{"formula": "trigonal N2 Zr3", "sg": "P-3m1", "xc": "r²SCAN", "NN Zr–N separation [Å]": 2.27}